First-principles data

Q: What does AK13 give for MgCd5Te6 in C222?
A: The average electronic part of the relative permittivity is 6.022 and the static refractive index n(0) averaged over directions is 2.454.

Task: estimate the HSE06 result for Cd6S2Te3Se in P1.
Answer: calculated VBM–CBM gap 1.45 eV

Q: What does HSE06 give for MgTaAu2 in P4/mmm (on the lattice of MgTaIr2)?
A: The electronic DOS in a window of about ±0.2 eV centered on the Fermi energy is 0.467 states/eV per atom and the mean Fermi speed is 7.468 10⁵ m/s.

Q: What does Stillinger-Weber (force field) give for CdHgZn2S4 in R3m (remark: without LO-TO splitting)?
A: The maximum zone-center phonon frequency (no LO-TO splitting) is 451 cm⁻¹.

Task: estimate the r2SCAN result for MgZn2S3 in P3m1 (at 2 GPa).
Answer: volumetric change -2.593 %

Q: What does PBEsol give for Zn6Se2Te3S in C2?
A: The crystallographic density Dx is 6.538 g/cm3, the average nearest-neighbor distance is 2.587 angstrom, the a-axis length is 6.658 angstrom, the lattice parameter b is 11.82 angstrom, the lattice parameter c is 6.645 angstrom and the β (conventional cell) is 110.4 °.

Q: What does HSE06 give for ordered ZnS0.8Te0.2 in P3m1 (ε_[1-100] = -3%, uniaxial)?
A: The calculated VBM–CBM gap is 0.87 eV.

Q: What does r2SCAN+SOC give for Sr2Rh3Zn in R-3m?
A: The electronic DOS in a window of about ±0.2 eV centered on the Fermi energy is 0.757 states/eV per atom.